First-principles data

Task: estimate the r2SCAN+rVV10//rev-vdW-DF2 result for the elementary step Ni(PF3)3* → Ni(PF3)2* + PF3* on NiSi(111) with mixed Ni/Si termination (remark: the same calculation in rev-vdW-DF2 missed its lab check; an earlier saddle may be higher).
Answer: activation barrier from the adsorbed reactant 0.40 eV

Task: estimate the RPBE//rev-vdW-DF2 result for the elementary step N2* → 2N* on the Co(0001) surface.
Answer: activation barrier from the adsorbed reactant 2.19 eV and energy of the transition state relative to the gas-phase reactant 2.07 eV

Task: estimate the optB88-vdW//rev-vdW-DF2 result for CH3CCH(ads) → CH2CCH(ads) + H(ads) on the Rh(211) surface (remark: the same calculation in rev-vdW-DF2 missed its lab check).
Answer: activation barrier from the adsorbed reactant 0.66 eV and energy of the transition state relative to the gas-phase reactant -2.29 eV

Q: What does optB88-vdW//rev-vdW-DF2 give for the dissociation step *SiClCH3 → *CH3 + *SiCl on the (0001) facet of Ru (remark: the same calculation in rev-vdW-DF2 missed its lab check)?
A: The activation barrier from the adsorbed reactant is 0.73 eV.

Task: estimate the RPBE//rev-vdW-DF2 result for CH3N(CH)CCH2(a) → CH3N(CH)CCH(a) + H(a) on CoAl(110)-Al/Co.
Answer: activation barrier from the adsorbed reactant 0.41 eV

Task: estimate the r2SCAN+rVV10//rev-vdW-DF2 result for the splitting of Al(CH3)3I* into Al(CH3)2I* and CH3* on the Al3Ti(110) surface with aluminum as the outermost layer (remark: the same calculation in rev-vdW-DF2 missed its lab check; only an estimate, as no saddle converged).
Answer: activation barrier from the adsorbed reactant 0.42 eV

Task: estimate the optB88-vdW//rev-vdW-DF2 result for the reaction SiH3* → SiH2* + H* on W(110) (remark: the same calculation in rev-vdW-DF2 missed its lab check).
Answer: activation barrier from the adsorbed reactant 0.05 eV

Task: estimate the rev-vdW-DF2 result for Mo(OH)Cl4(ads) → MoOCl4(ads) + H(ads) on the Mo(110) surface (remark: this method missed its lab check; further bonds break past the saddle).
Answer: activation barrier from the adsorbed reactant 0.83 eV

Q: What does rev-vdW-DF2 give for Al(CH3CH(CH2)CH3)Cl* → AlCl* + CH3CH(CH2)CH3* on the Al/Ni-terminated NiAl(110) surface (remark: this method missed its lab check)?
A: The activation barrier from the adsorbed reactant is 0.72 eV.

Task: estimate the r2SCAN+rVV10//rev-vdW-DF2 result for the dissociation step *CH2N(CH2)CH2C(CH2)O → *CH2C(CH2)O + *CH2NCH2 on the (111) facet of Cu (remark: the same calculation in rev-vdW-DF2 missed its lab check).
Answer: activation barrier from the adsorbed reactant 0.94 eV

Task: estimate the optB88-vdW//rev-vdW-DF2 result for transfer of the CF3C(O)CC(CF3)O ligand from adsorbed Ir(CF3C(O)CC(CF3)O) to the Ir(211) surface, giving Ir* and CF3C(O)CC(CF3)O* (remark: the same calculation in rev-vdW-DF2 missed its lab check; the barrier may be too low, as DFT didn't follow the whole path).
Answer: activation barrier from the adsorbed reactant 0.91 eV

Q: What does rev-vdW-DF2 give for HCHO(a) → CH2(a) + O(a) on Al3Sc(111)-Al/Sc (remark: this method missed its lab check)?
A: The activation barrier from the adsorbed reactant is 0.66 eV and the energy of the transition state relative to the gas-phase reactant is -1.54 eV.

Task: estimate the optB88-vdW//rev-vdW-DF2 result for the reaction CO2* → CO* + O* on Al/Rh-terminated RhAl(110) (remark: the same calculation in rev-vdW-DF2 missed its lab check).
Answer: activation barrier from the adsorbed reactant 0.39 eV and energy of the transition state relative to the gas-phase reactant -0.15 eV

Q: What does optB88-vdW//rev-vdW-DF2 give for bond cleavage in CH3Cl* yielding CH3* and Cl* on the Mo/N-terminated (001) facet of β-phase Mo2N (remark: the same calculation in rev-vdW-DF2 missed its lab check)?
A: The activation barrier from the adsorbed reactant is 0.43 eV and the energy of the transition state relative to the gas-phase reactant is -0.38 eV.

Task: estimate the RPBE//rev-vdW-DF2 result for Ta(NH)Cl3(ads) → TaCl3(ads) + NH(ads) on ε-TaN(10-11) (N termination) (remark: the saddle has no imaginary mode on a rigid slab; the barrier may be too low, as DFT didn't follow the whole path).
Answer: activation barrier from the adsorbed reactant 0.83 eV

Task: estimate the r2SCAN+rVV10//rev-vdW-DF2 result for the reaction CH2OH* → HCHO* + H* on Si-terminated C54-TiSi2(111) (remark: the same calculation in rev-vdW-DF2 missed its lab check).
Answer: activation barrier from the adsorbed reactant 0.80 eV

Q: What does optB88-vdW//rev-vdW-DF2 give for splitting of chemisorbed SiClI2 into adsorbed SiI2 and a chlorine adatom on Si-terminated NbSi2(10-12) (remark: the same calculation in rev-vdW-DF2 missed its lab check)?
A: The activation barrier from the adsorbed reactant is 0.36 eV.

Task: estimate the r2SCAN+rVV10//rev-vdW-DF2 result for the reaction SiN(CH3)2* → N(CH3)2* + Si* on Si-terminated PtSi(011) (axes b < a < c) (remark: the same calculation in rev-vdW-DF2 missed its lab check).
Answer: activation barrier from the adsorbed reactant 0.27 eV

Q: What does RPBE//rev-vdW-DF2 give for CH3CH(CH2)CH2(a) → CH3C(CH2)CH2(a) + H(a) on IrAl(110)-Al/Ir?
A: The activation barrier from the adsorbed reactant is 0.88 eV.

Q: What does rev-vdW-DF2 give for the reaction SiH2F2* → SiHF2* + H* on Si-terminated IrSi(011) (axes b < a < c) (remark: this method missed its lab check; the path may rise further; only an estimate, as no saddle converged; further bonds break past the saddle)?
A: The activation barrier from the adsorbed reactant is 0.07 eV and the energy of the transition state relative to the gas-phase reactant is -0.20 eV.

Task: estimate the optB88-vdW//rev-vdW-DF2 result for the elementary step CH3F* → CH3* + F* on the Ni-terminated (100) surface of δ-Ni2Si (axes b < a < c) (remark: the same calculation in rev-vdW-DF2 missed its lab check).
Answer: activation barrier from the adsorbed reactant 1.15 eV and energy of the transition state relative to the gas-phase reactant 0.73 eV

Q: What does optB88-vdW//rev-vdW-DF2 give for the splitting of Si3H8* into SiH3SiH2* and SiH3* on the Mo3Si(110) surface with silicon as the outermost layer (remark: the same calculation in rev-vdW-DF2 missed its lab check; an earlier saddle may be higher; it probably has a faster way to split)?
A: The activation barrier from the adsorbed reactant is 0.43 eV and the energy of the transition state relative to the gas-phase reactant is -1.52 eV.

Q: What does r2SCAN+rVV10//rev-vdW-DF2 give for SiH4* dissociation to SiH3* and H* on Mo/Si-terminated t-MoSi2(110) (remark: the same calculation in rev-vdW-DF2 missed its lab check; the top lies below the separated reactants or products)?
A: The activation barrier from the adsorbed reactant is 0.03 eV and the energy of the transition state relative to the gas-phase reactant is -1.38 eV.

Q: What does rev-vdW-DF2 give for the reaction SiCl2I* → SiCl2* + I* on Si-terminated TaSi2(10-12) (remark: this method missed its lab check)?
A: The activation barrier from the adsorbed reactant is 0.09 eV.

Task: estimate the optB88-vdW//rev-vdW-DF2 result for CO2(a) → CO(a) + O(a) on CoSi2(110)-Co/Si (remark: the same calculation in rev-vdW-DF2 missed its lab check).
Answer: activation barrier from the adsorbed reactant 0.31 eV and energy of the transition state relative to the gas-phase reactant -0.33 eV

Task: estimate the optB88-vdW//rev-vdW-DF2 result for scission of chemisorbed N(CH3)2 into adsorbed CH3NCH2 and adsorbed H on CsCl-type RuSi(110) with Ru/Si termination (remark: the same calculation in rev-vdW-DF2 missed its lab check).
Answer: activation barrier from the adsorbed reactant 0.87 eV

Q: What does optB88-vdW//rev-vdW-DF2 give for Al–Cl bond scission on Al-terminated Al3Ta(110) (*Al(N(CH3)2)Cl2 → *Al(N(CH3)2)Cl + *Cl) (remark: the same calculation in rev-vdW-DF2 missed its lab check; the top lies below the separated reactants or products)?
A: The activation barrier from the adsorbed reactant is 0.48 eV and the energy of the transition state relative to the gas-phase reactant is -2.26 eV.

Q: What does rev-vdW-DF2 give for Al(CH3)I* → AlI* + CH3* on the Al-terminated γ-TiAl (110) surface (remark: this method missed its lab check)?
A: The activation barrier from the adsorbed reactant is 0.40 eV.